Calculated properties

Compound	Symmetry	Case	Theory	Remark	Binding energy to the dislocation (positive if they attract, Fermi level 0.1 eV above the valence band) [eV]	Binding energy to the dislocation (positive if they attract, Fermi level 0.98 eV above the valence band) [eV]
elemental silicon	Fd-3m	vacant Si site at the Shockley partial with a 90° angle between line and Burgers vector, Burgers vector 1/6⟨112⟩, line along ⟨110⟩, glide plane (111), core structure: glide set, with the single-period reconstruction, one defect per 15.4 Å of line	HSE06 on r²SCAN geometries	the same calculation in r2SCAN missed its lab check	2.70	2.50